Simulation summary

According to a mean-field microkinetic model on r2SCAN+rVV10//rev-vdW-DF2 (worse than guessing on published processes), Ir growth on the Ir(111) surface by thermal ALD with Ir(acac)3/O2/H2 cycles (doses: 10 Pa for 2 s then 100 Pa for 10 s then 100 Pa for 10 s, with 5 s purges, acac: acetylacetonate) (remark: this model missed its lab check; the model has no sink for the precursor's carbon, so any that stays limits growth; self-limited growth) has a net Ir growth per cycle (200 °C) of 0.82 atoms/nm², a net Ir growth per cycle (300 °C) of 0.76 atoms/nm² and a net Ir growth per cycle (400 °C) of 0.73 atoms/nm².